Computed values

Compound; Method; Calculated smallest direct gap [eV]
antifluorite disodium telluride; SCAN; 2.636